DFT results

crystal; system; method; min. d(Pt–Pt), intracluster [Å]; minimum distance to surface Te atoms [Å]; net atomic charge summed over the cluster, Bader method [e]; total Hirshfeld spin moment of the cluster [μ_B]; cluster adhesion energy referenced to the unrelaxed gas-phase cluster in its supported shape (positive means bound) [eV]
Pt4 cluster adsorbed on monolayer MoTe₂; lowest heaped or upright form; r2SCAN+rVV10; 2.57; 2.54; -1.42; 0.0; 8.27